AK13 run on potassium thallium sulfide (KTlS) [No. 11], neutral K-on-Tl antisite (KTl), 36-site supercell finished: computed largest spacing between adjacent energy levels near the Fermi level = 2.957 eV, computed HOMO-LUMO energy gap ΔEHL = 2.957 eV
hybrid DFT (HSE06) run on La-Y-Ni-Sn compound LaYNi4Sn2 [No. 187], (11-20) slab, slab thickness = 8.7 Å finished: average DOS within approximately ±0.2 eV of the Fermi level = 0.492 states/eV per atom
vdW-DF3-opt2 run on magnesium yttrium silicide (Mg2YSi2) [No. 123], neutral Si-on-Mg antisite (SiMg) (site 2 of 2), 30-atom supercell, elemental reference states (remark: doubtful: it includes the strain energy of another functional's geometry) finished: formation enthalpy = 1.03 eV
PBEsol+DMFT run on Ti-Mo-Al compound TiMoAl4 [No. 74], (001) slab, slab thickness = 12.1 Å finished: largest persistent d-electron local moment in the paramagnet = 0.290 Bohr magnetons, maximum instantaneous local moment of a d shell = 1.751 Bohr magnetons, mass enhancement m*/m = 1.292
r2SCAN+D3(BJ) run on NbGeAs [P4/nmm], neutral Ge interstitial, 24-atom cell finished: average DOS within approximately ±0.4 eV of the Fermi level = 0.344 states/eV per atom
vdW-DF-C09 run on BiAsSe3 [No. 160] finished: ΔEf = -0.26 eV per atom
r2SCAN+SOC run on tantalum niobium carbide (Ta3NbC4) [No. 166], Ti atom occupying a Ta lattice site (TiTa) (site 3 of 3), 16.7% Ti-doped finished: average DOS within approximately ±0.4 eV of the Fermi level = 0.306 states/eV per atom
DFT (LDA) run on chromium tin oxide (CrSnO2) [No. 194] (remark: doubtful) finished: average DOS within approximately ±0.4 eV of the Fermi level = 0.223 states/eV per atom